Calculated properties

## Au4ZnGa2 (space group R-3m)
r²SCAN results
interband ε2 (0.5 eV): 76
interband ε2 (0.75 eV): 85
interband ε2 (1 eV): 29
interband ε2 (1.25 eV): 16
interband ε2 (1.5 eV): 12
interband ε2 (2 eV): 15

## tetragonal VZr4N4 (space group I4/m, #87)
r²SCAN results
quadrupole coupling size (V): 3.14 MHz
highest NQR line (V): 0.673 MHz
field gradient Vzz (N): -0.97 ×10²¹ V/m²
field gradient's asymmetry (N): 0.74
quadrupole coupling size (N): 0.477 MHz
highest NQR line (N): 0.446 MHz